Q: What does DFT-r2SCAN give for tetragonal LaIr₂AsSi (I4mm, #107)?
A: The lattice constant a is 4.142 Å, the lattice constant c is 10.51 Å, the density is 11.54 g/cm³, the mean distance to the nearest neighbour is 2.573 Å and the mean distance from Ir to its 4 nearest neighbours is 2.467 Å.

Task: estimate the DFT-r2SCAN result for Pd3Ag2Sb (Cmmm).
Answer: lattice constant a 4.352 Å, lattice constant b 12.90 Å, lattice constant c 3.590 Å, density 10.82 g/cm³, mean distance to the nearest neighbour 2.752 Å and mean distance from Ag to its 12 nearest neighbours 2.903 Å

Q: What does DFT-PBEsol give for Au2AgIn (Pmmn)?
A: The lattice constant a is 4.721 Å, the lattice constant b is 5.943 Å, the lattice constant c is 5.076 Å, the density is 14.38 g/cm³, the mean distance to the nearest neighbour is 2.889 Å and the mean distance from Au to its 12 nearest neighbours is 2.931 Å.

Q: What does r2SCAN+D3(BJ) give for merenskyite (PdTe₂)?
A: The lattice constant a is 4.047 Å, the lattice constant c is 5.149 Å, the density is 8.223 g/cm³, the mean distance to the nearest neighbour is 2.710 Å and the mean distance from Te to its 3 nearest neighbours is 2.710 Å.
In experiments on it, a = 4.03, c = 5.12 Å (CdI2 type (C6)) and the density is 8.29 g/cm³ (CdI2 type, polycrystal).

Task: estimate the HSE06+D3 result for a sheet of GaSe (two layers, parallel, Se over a deeper Se).
Answer: lattice constant a 3.773 Å, mean distance to the nearest neighbour 2.454 Å, height between the outermost atoms 12.92 Å and spacing of the two layers' centres 8.175 Å

Task: estimate the DFT-PBEsol result for hexagonal CdSe (P6₃/mmc, #194).
Answer: lattice constant a 3.996 Å, lattice constant c 6.583 Å, density 6.982 g/cm³, mean distance to the nearest neighbour 2.834 Å and mean distance from Cd to its 6 nearest neighbours 2.834 Å
When CdSe (hexagonal, P63mc) is measured, the density is 5684 kg/m³ (single crystal, 298 K).

Q: What does DFT-PBEsol give for L10 NiPt (P4/mmm)?
A: The lattice constant a is 2.682 Å, the lattice constant c is 3.567 Å, the density is 16.43 g/cm³, the mean distance to the nearest neighbour is 2.603 Å and the mean distance from Ni to its 12 nearest neighbours is 2.629 Å.

Q: What does HSE06+D3 give for monoclinic GeS₂ (P2₁/c, #14)?
A: The lattice constant a is 6.415 Å, the lattice constant b is 8.128 Å, the lattice constant c is 6.043 Å, the density is 2.961 g/cm³, the mean distance to the nearest neighbour is 2.214 Å and the β of the conventional cell is 103.2 °.
Experiment gives GeS2 (orthorhombic, Fdd2) a density of 3.01 g/cm³.